Calculated properties

Formula & Symmetry & System & Method & Remark & E$_f$ [eV/atom] \\
\hline
W2Se3Te & Pm & sheet, 1 layer & LDA & doubtful: it includes the strain energy of another functional's geometry & -0.3 \\